Ra₂InNbO₆ (space group Fm3̄m) was studied in r2SCAN, where its bulk elastic modulus equals 151 GPa.
Li₄Sr₃Si₂N₆ (space group C2/m) was studied in PBE0, where its volume per atom equals 12.6 A^3/atom.
Within r2SCAN, Sc₆Nb₃C₈ (space group P3̄1m) is found to have a max. atomic moment of 0.03 μB, a saturation magnetic polarisation J_s of 0.05 T and an absolute spin polarisation at the Fermi level of 17 %.
Within HSE06, GaAs₃O₉ (space group P2₁/c) is found to have a calculated minimum direct band gap of 4.88 eV and a calculated band gap with SOC of 4.76 eV.
Within r2SCAN, Ba₈Hf₃Sb₄O₂₄ (space group Cmmm) is found to have a bulk elastic modulus of 137 GPa.
Within RPBE, the (101̄) face of La₆RhBi₃Se₂ (space group C2/m) is found to have an adsorption energy of atomic nitrogen at the GGA-RPBE level of -1.08 eV.
Within r2SCAN, the (0001) surface of Hf3Au2C2 (space group R-3m) (remark: on (0001), next to Au) is found to have a r2SCAN activation energy for H₂O dissociation from the gas phase of 1.25 eV, a ΔE‡_diss(H₂O*, r²SCAN) of 1.52 eV and an energy of the H₂O dissociation transition state with the r2SCAN functional of 1.25 eV.
Pd₁₆BeBi₇ (space group P1̄) was studied in PBEsol, where its calculated band gap equals 0.00 eV.